CoPt3(11-20) surface in R-3m, 8.2 Å film; HSE12s; net spin moment: 0.94 μ_B/atom